First-principles data

| crystal | system | method | remark | initial-state C 1s binding-energy shift caused by the defect (one atom 1.1 Å from the defect's centre) [eV] | initial-state O 1s binding-energy shift caused by the defect (one atom 2.3 Å from the defect's centre) [eV] | initial-state Si 2p binding-energy shift caused by the defect (one atom 2.4 Å from the defect's centre, the lower in value of 2 sorts there) [eV] | initial-state Si 2p binding-energy shift caused by the defect (mean over 2 atoms 2.4 Å from the defect's centre, the higher in value of 2 sorts there) [eV] | initial-state O 1s binding-energy shift caused by the defect (mean over 2 atoms 2.6 Å from the defect's centre) [eV] | initial-state Si 2p binding-energy shift caused by the defect (one atom 2.8 Å from the defect's centre) [eV] |
|---|---|---|---|---|---|---|---|---|---|
| SiO2/4H-SiC(1-100) | interstitial H (charge 0; spin moment 1 μB; 0.1 Å into the 4H-SiC from the interface; nearest its centre are H at 0.0 Å, C at 1.1 Å and O at 2.3 Å) in a stack | PBEsol on HSE06 geometries | atoms' shifts narrowly missed their lab check; one small model of the interface | -0.42 | 0.14 | -0.34 | -0.05 | -0.01 | -0.08 |